Computed values

slab model of the orthorhombic Pca21 ZrO₂ (111) surface (free-standing, 5 cation layers), Ps along c, 1 × (NH₂⁻ on the + face, H⁺ on the − face) adsorbed per cell of area 46 Å² | LDA on r²SCAN+rVV10 geometries (remark: not checked against measurements; sensitive to the arrangement of H) | vacuum level (VL) offset of the +P face with respect to the −P face 0.01 eV
slab model of the orthorhombic Pca21 HfO₂ (101) surface (free-standing, 8 cation layers), polar axis along c, under +3% biaxial strain, 1 OH⁻ adsorbed on the positive surface and 1 H⁺ on the negative surface per 39 Å² cell | r²SCAN+rVV10 (remark: not checked against measurements; sensitive to the arrangement of H) | vacuum level (VL) offset of the +P face with respect to the −P face 1.75 eV | IE shift vs. bare film (from bulk Ev, avg. of both faces) 0.17 eV
a free-standing (111) film of 5 cation layers cut from polar orthorhombic (Pca21) Hf0.5Zr0.5O2, polar axis c, Hf and Zr in alternate planes, with 4 × (O replaced by NH) on each face per 45 Å² cell | r²SCAN on r²SCAN+rVV10 geometries (remark: not checked against measurements; sensitive to the arrangement of H) | vacuum level (VL) offset of the +P face with respect to the −P face -1.72 eV
free-standing wurtzite (P6_3mc) AlN(0001) slab with 6 cation layers, 2×2 slab, positive and negative faces covered with OH⁻ and H⁺, respectively, at 4 per 33 Å² each | LDA on r²SCAN+rVV10 geometries (remark: not checked against measurements; unsure, as the film's gap is nearly or fully closed in r2SCAN+rVV10; sensitive to the arrangement of H) | vacuum level (VL) offset of the +P face with respect to the −P face 2.08 eV
a free-standing (0001) film of 10 cation layers cut from wurtzite (P63mc) ZnO, bare | PBEsol on r²SCAN+rVV10 geometries (remark: not checked against measurements; the relaxation didn't fully converge; unsure, as the film's gap is nearly or fully closed in r2SCAN+rVV10) | vacuum level (VL) offset of the +P face with respect to the −P face -3.54 eV